{"formula": "one Mg atom on free-standing pristine monolayer 1T-TiS2", "case": "where it lands", "xc": "r2SCAN+rVV10", "QB(Mg) [e]": 1.68, "shortest Mg-S distance [Å]": 2.33}
{"formula": "SiCl₄ on p(2×1)-O/Mo(110), 0.5 ML O in threefold hollows", "case": "coverage 0.89 per nm², reacted: split into SiCl3 (on O) and Cl (on Mo), 1 Si-Cl bond opened", "xc": "r2SCAN+rVV10", "remark": "not checked against measurements; other products may be lower", "reactive chemisorption energy, gas-phase reference (negative = exothermic) [eV]": -2.07}
{"formula": "amorphous In-Ga-O with In:Ga = 1:1", "case": "In atom (bonded to 5 O; 3.99 Å from the defect) at interstitial H (charge -1; as a hydroxyl; nearest metals Ga at 2.3 Å, In at 2.5 Å, In at 2.8 Å, In at 3.1 Å and In at 3.4 Å)", "xc": "HSE06 on r2SCAN geometries", "remark": "such values missed their lab check, which had only other elements; a learned potential made the glass; metals trap two of the electrons, and in HSE06 such forms are almost never as stable as charge +1; includes a lasting rearrangement of the glass", "¹¹⁵In NMR quadrupolar coupling parameter C_Q [MHz]": 187}
{"formula": "non-polar orthorhombic (Pbcn) HfO2 with Al on 12.5% of the cation sites and compensating vacancies on 3.12% of the O sites, with the dopants filling adjacent cation planes in turn, normal to the polar phase's c axis", "case": "Hf₂₈Al₄O₆₂ supercell, zero stress", "xc": "r2SCAN+rVV10", "remark": "not checked against measurements", "shortest cell edge in the pseudocubic setting [Å]": 4.891, "intermediate edge length of the pseudocubic cell [Å]": 5.118, "max(apc, bpc, cpc) [Å]": 5.615}
{"formula": "Ge–Ge bond scission by HF₂⁻ in water for the germanium model cluster GeH₂(GeH₃)–GeH₃", "case": "direct mechanism with no adduct intermediate, 3 additional explicit waters, etchant concentration 1 mol/L", "xc": "ωB97M-V/SMD//B3LYP-D4", "remark": "this method missed its lab check; a lower path may exist; ωB97M-V's barriers for Ge and SiGe are far above those from measured etch rates", "gas-phase electronic contribution to the activation free energy at 25 °C [kJ mol⁻¹]": 55.6, "ΔΔG‡_solv (continuum model, 25 °C) [kJ mol⁻¹]": 46.6, "zero-point correction to the Gibbs free energy barrier at 25 °C [kJ mol⁻¹]": -0.7, "thermal enthalpy term ΔH‡_therm of the Gibbs energy of activation at 25 °C [kJ mol⁻¹]": 7.4, "entropic component of the activation free energy (−TΔS, 25 °C) [kJ mol⁻¹]": 36.9}
{"formula": "single Re atom adsorbed on Re(0001)", "xc": "r2SCAN+rVV10", "adatom–Re bond length (shortest) at the lowest-barrier diffusion transition state [Å]": 2.33, "hTS of the easiest hop (zero at the clean surface's outermost atom) [Å]": 1.76, "Bader partial charge at the lowest-barrier hop's transition state [e]": -0.25, "unsigned Hirshfeld spin moment of the adatom in the transition state for the easiest hop [μB]": 0.00}
{"formula": "pristine (111) facet of Cu", "case": "ordered monolayer of the thiol C8H18S (R-SH → RS* + ½ H2, R = octyl)", "xc": "rev-vdW-DF2", "remark": "this kind of calculation missed its lab check; without the metal adatoms that real thiolates bind", "grafting density giving the lowest per-molecule energy (of 3.64, 4.55 and 5.21) [molecules/nm²]": 3.64}
{"formula": "HF/anatase-TiO₂(101) (coverage 0.9 nm⁻², clean starting surface)", "case": "reaction HF(g) → HF(surface, split or whole), surface unit cell of 1.16 nm²", "xc": "r2SCAN+rVV10", "remark": "not checked against measurements", "mean reaction energy between zero coverage and this coverage [eV]": -1.23}
{"formula": "Li and Si co-doped wurtzite AlN (12.5% and 25% of cation sites, respectively)", "case": "fully relaxed, single Al₃₀Si₁₂Li₆N₄₈ SQS", "xc": "r2SCAN+rVV10", "mean Al charge state from Bader partitioning, positive for electron loss [e]": 2.50, "mean Li charge state from Bader partitioning, positive for electron loss [e]": 0.87, "mean Si charge state from Bader partitioning, positive for electron loss [e]": 3.14, "mean N charge state from Bader partitioning, positive for electron loss [e]": -2.46}
{"formula": "reduced-density amorphous InGaZnO₄ (ρ = 5.53 g cm⁻³)", "case": "Ga atom (bonded to 4 O at 1.83 to 1.90 Å), defect-free, melt-quenched sample 6", "xc": "LAK on r2SCAN geometries", "remark": "such values missed their lab check; a learned potential made the glass; the sign means little, as η is near 1", "C_Q(⁷¹Ga) [MHz]": -17.6}
{"formula": "orthorhombic Ta₃N₅ (tantalum nitride)", "sg": "Cmcm", "case": "Si interstitial (Siᵢ)", "xc": "HSE06 + a hydrogenic model with r2SCAN's band mass", "remark": "a lower state may be missing; this method missed its lab check", "transition level ε(4+/3+) measured from the VBM [eV]": 2.21, "transition level ε(4+/3+) measured down from the CBM [eV]": 0.06, "transition level ε(3+/2+) measured from the VBM [eV]": 2.24, "transition level ε(3+/2+) measured down from the CBM [eV]": 0.03, "transition level ε(2+/+) measured from the VBM [eV]": 2.26, "transition level ε(2+/+) measured down from the CBM [eV]": 0.01}
{"formula": "hydrogen-passivated Si(100)-2×1 surface with one hydrogen atom on each dimer atom", "case": "etch step (*O)2(*SiH)SiF + HF(g) → (*O)(*SiH)SiF2 + *OH (HF breaking the Si-O back bond; O inserted in two of its back bonds), 1.18 nm² supercell", "xc": "r2SCAN+rVV10", "length of the new silicon–fluorine bond in the reaction product [Å]": 1.61, "length of the new oxygen–hydrogen bond in the reaction product [Å]": 0.96}
{"formula": "tetragonal WSi₂ (tungsten silicide)", "sg": "I4/mmm", "case": "Al impurity, chemical potentials bounded by the elemental phases or spontaneous vacancy formation, competing compounds not considered", "xc": "r2SCAN", "remark": "this method missed its lab check; may not be converged with the cell's size; this route is in doubt", "equilibrium activation energy for diffusion by the Si vacancy mechanism, relative to its most stable site (W-rich limit) [eV]": 2.42, "equilibrium activation energy Q for diffusion via Si vacancies in the Si-rich limit, measured from its lowest-energy site [eV]": 2.89}
{"formula": "gas-phase ligand exchange between SiH₂I₂ and Zn(C₂H₅)₂ to form SiH₂ICH₂CH₃ and Zn(C₂H₅)I", "xc": "r2SCAN-D4//ωB97X-D3(BJ)", "remark": "not checked against measurements", "H(TS) − H(separated reactants) at 298 K on the singlet (S = 0) surface [kJ mol⁻¹]": 51.7}
{"formula": "a-Al₂O₃ (7.2 OH/nm²)", "case": "reaction [C2H5O]* + MoOCl4 → Cl* + [C2H5O]MoOCl3 at a full inhibitor layer of ethanol (bound by EtOH + OH* → C2H5O* + H2O; 5.4 per nm²), less one molecule per cell,, 1.11 nm² slab cell, gas phase at 10 Pa", "xc": "transition-state theory on rev-vdW-DF2//r2SCAN+rVV10", "remark": "not checked against measurements; an unconfirmed saddle; in the adsorbed product the ligand only bridges to the surface; one patch of a glass that a learned potential made; the slab has a lower form; with estimated vibrations", "lg(k_rev/s⁻¹), T = 400 °C": 11.0}
{"formula": "additional sodium atom in the amorphous Ta₂N matrix", "case": "relaxation started from the biggest holes in the network, averaged over sites", "xc": "r2SCAN", "remark": "a learned potential made the glass", "Bader charge of Na at the transition state of the easiest hop [e]": 0.76, "QTAIM atomic volume of Na at the saddle point of the hop with the smallest migration barrier [Å3]": 6.9, "Na magnetic moment at the saddle point of the easiest hop [μB]": 0.0, "dNN(Na) at the saddle point of the lowest-barrier hop [Å]": 2.14}
{"formula": "the reaction CH3* → CH2* + H* on Al/Ir-terminated IrAl(110)", "xc": "RPBE//rev-vdW-DF2", "forward activation barrier from the adsorbed reactant [eV]": 0.59}
{"formula": "dissociative electron attachment to gas-phase PbH₂ yielding PbH⁻ + H", "xc": "CCSD(T)//ωB97X-D3(BJ)", "remark": "not checked against measurements", "thermochemical onset at 0 K [eV]": 1.28}
{"formula": "gaseous Fe(CO)4(CNMe)", "case": "name: tetracarbonyl(methyl isocyanide)iron", "xc": "r2SCAN-D4//ωB97X-D3(BJ)", "remark": "not checked against measurements", "anion VDE (anion is a weakly bound complex of fragments) [eV]": 3.54}
{"formula": "surface reaction CH₃N(C)CH₃_ads → N(CH₃)₂_ads + C_ads at the Al/Ni-terminated (110) surface of NiAl", "xc": "rev-vdW-DF2", "length of the breaking C-N bond in the transition state [Å]": 2.18, "absolute value of the transition-state imaginary frequency, frozen slab [cm^-1]": 179, "net atomic Bader charges summed over the adsorbate in the transition state [e]": -1.93, "zero-point energy contribution to the forward activation barrier [eV]": -0.06}
{"formula": "amorphous In-Ga-Zn oxide (In:Ga:Zn = 2:1:1)", "case": "In atom (bonded to 6 O; 3.95 Å from the defect) at interstitial H (charge +1; as a hydroxyl; nearest metals Zn at 2.5 Å, In at 2.6 Å, In at 2.7 Å, In at 2.9 Å and In at 3.2 Å)", "xc": "r2SCAN", "remark": "not checked against measurements; a learned potential made the glass; without the cell's charged background, about 0.2 eV higher per unit of positive charge; with the core hole its sign may differ", "initial-state In 1s binding energy relative to the average for indium in the defect-free film [eV]": -0.25, "In 1s binding energy shift without final-state effects, relative to the same atom in the absence of the defect [eV]": 0.01}
{"formula": "substitution step from [MoO₂(OH)₂(H₂O)] + C₂H₅NO₂ to [MoO₂(C₂H₄NO₂)(OH)(H₂O)] + H₂O in water", "case": "ligand, in any protonation state: acetohydroxamate", "xc": "PBE0-D3(BJ)/SMD//B3LYP-D4 with no outer waters", "remark": "not checked against measurements, and ωB97M-V/SMD's mean absolute error on binding constants is 8.1 log units", "decimal logarithm of the equilibrium constant K at 25 °C": 6.1}
{"formula": "layered hexagonal (held flat) Zn0.67Mg0.33O with Be on 8.33% of the cation sites", "case": "stress-free, one quasi-random Zn28Mg16Be4O48 cell", "xc": "LDA", "remark": "not checked against measurements", "relative energy with respect to the wurtzite phase [meV per formula unit]": 80.2}
{"formula": "RhCl(PF₃)₂* + H* → Rh(PF₃)₂* + HCl* on Rh(111)", "xc": "r2SCAN+rVV10//rev-vdW-DF2", "remark": "this method puts whole depositions too far uphill; the slab's lower magnetic state isn't used", "reaction energy at infinite separation of the adsorbed species [eV]": 1.75}
{"formula": "gaseous NbFCl2", "case": "name: dichlorofluoroniobium", "xc": "ωB97M-V//ωB97X-D3(BJ)", "remark": "the singlet is spin-contaminated, so the true gap may differ much", "singlet energy relative to the triplet (without ZPE) [eV]": 0.19}
{"formula": "Ne + Na system (two neutral atoms in free space)", "case": "lowest-lying state found, classical elastic scattering, repulsive part of the interaction, vs. relative kinetic energy", "xc": "scalar-relativistic LDA", "remark": "not checked against measurements", "momentum-transfer cross section at 100 eV [Å²]": 2.22, "momentum-transfer cross section at 300 eV [Å²]": 1.04, "momentum-transfer cross section at 1000 eV [Å²]": 0.435, "momentum-transfer cross section at 3000 eV [Å²]": 0.172}
{"formula": "bare W(110)", "case": "inhibitor layer of pyridine (bound by pyridine → C5H4N* + ½ H2), 1.48 nm² cell, 0.7 molecules per nm²", "xc": "r2SCAN+rVV10", "average length of the C–W bonds anchoring the molecules to the surface [Å]": 2.40, "average length of the N–W bonds anchoring the molecules to the surface [Å]": 2.05, "mean qB of the largest adsorbed fragment of each molecule [e]": -1.41, "μ_cell(inhibited) − μ_cell(uninhibited), positive for the positive end outward [e Å]": 0.34}
{"formula": "amorphous 1:1:2 indium-gallium-zinc oxide", "case": "O vacancy holding one H (charge 0; as H on metal; the missing O was bonded to 1 In, 1 Ga and 2 Zn; nearest metals Ga at 1.8 Å, Zn at 2.3 Å, In at 2.5 Å, Zn at 2.5 Å and Ga at 3.4 Å)", "xc": "HSE06", "remark": "not checked against measurements; a learned potential made the glass", "energy measured from the midpoint of the two neighbouring charge states' energies (never thermodynamically stable if positive) [eV]": 0.90}
{"formula": "clean (0001) surface of ruthenium", "case": "HfI4 adsorbed on a full inhibitor layer of butanethiol (bound by BuSH → C4H9S* + ½ H2; 5.7 per nm²), 1.57 nm² slab cell, gas phase at 10 Pa", "xc": "transition-state theory on optB88-vdW//r2SCAN+rVV10", "remark": "not checked against measurements; with estimated vibrations", "log10 of the equilibrium site occupancy (fraction of sites) by the intact molecule at 250 °C, neglecting reactions": -9.1}
{"formula": "amorphous Ga-Zn-O with Ga:Zn = 1:2", "case": "O atom (neighbours Zn at 1.91 Å (which has 3 O), Zn at 1.93 Å (4 O), Zn at 1.98 Å (4 O), Zn at 2.02 Å (4 O); 3.24 Å from the defect) at an O vacancy (charge +1; the missing O was bonded to 4 Zn; nearest metals Zn at 1.8 Å, Zn at 2.0 Å, Zn at 2.1 Å, Ga at 2.9 Å and Zn at 3.0 Å)", "xc": "r2SCAN", "remark": "a learned potential made the glass; this form is never the stable one in HSE06", "s-like net spin within the atom's PAW radius [electrons]": 0.002, "p spin population ρp inside the atom's PAW sphere [electrons]": 0.038}
{"formula": "Ni/Si-terminated NiSi(111) with adsorbed PH₂", "xc": "rev-vdW-DF2", "remark": "this method missed its lab check", "ΔEf [PH₃(g)/H₂(g) reference] [eV]": -1.07}
{"formula": "amorphous 2:1:3 indium-gallium-zinc oxide", "case": "Zn atom (bonded to 5 O; 3.04 Å from the defect) at interstitial H (charge +1; as a hydroxyl; nearest metals Zn at 2.5 Å, In at 2.7 Å, In at 2.7 Å, In at 2.7 Å and Zn at 2.9 Å)", "xc": "LAK on r2SCAN geometries", "remark": "such values missed their lab check; a learned potential made the glass; includes a lasting rearrangement of the glass", "QCC C_Q for Zn-67 [MHz]": 19.6}